Computed values

## a free-standing (001) film of 3 cation layers cut from polar orthorhombic (Pca21) Hf0.5Zr0.5O2, polar axis c, Hf and Zr in alternate planes, bare
r2SCAN+rVV10 results
remark: not checked against measurements; it may have no barrier to the lower form; only metastable
polar displacement at the film center normalized to the bulk value (along the bulk polar direction): 40 %
in-plane polar displacement of cations relative to anions at the film centre (magnitude): 0.021 Å
polar cation shift u_⊥ w.r.t. anions (film center, toward the + face): 0.117 Å